Simulation summary

LiZr3 (space group I4/mmm) by r²SCAN -> a 4.368 Å, unit-cell parameter c 8.936 Å
LaHCl2 (space group R3m), neutral interstitial Cu, 28 atoms per supercell by HSE06+D3(BJ) -> computed width of the largest electronic gap close to E_F 3.319 eV, computed ε(lowest unoccupied) − ε(highest occupied) 0.665 eV, total magnetic moment per cell 1 Bohr magnetons, largest on-site spin moment 0.060 Bohr magnetons
neodymium iridium silicide (NdIrSi3) (space group I4mm), (100) slab, 4.2 Å thick film by GGA-PBEsol -> magnetization M 0.69 μB per atom
indium sulfide (In2S) (space group R-3m), Cd-for-In substitution (3-fold site), substitution level 1/16 by HSE (remark: doubtful: it includes the strain energy of another functional's geometry) -> energy of substitution -0.27 eV
Nb-Rh-Cu-In compound NbRhCuIn (space group F-43m), (110) slab, 11.1 Å thick film by BLYP -> vacuum work function 3.80 eV
Sr-Mg-In compound Sr5MgIn4, (110) film, about 9 Å thick, with aluminum in place of the outermost indium by GGA-PBEsol -> average nearest-neighbor distance 3.354 Å, geometric thickness (center to center of the outermost atoms) 5.848 Å, distance from a substituted site to the nearest host atom in the film 3.202 Å
cobalt hafnium silicide (Co2HfSi2) (space group I4/mmm), Mn-for-Co substitution, substitution level 1/10 by r²SCAN -> density of states N(E) averaged over approximately E_F ± 0.4 eV 0.502 states/eV per atom
ordered Mg0.5Cd0.5S (space group Cm) by PET-OMat-S (machine-learned potential) -> cell volume per atom 24.6 Å^3/atom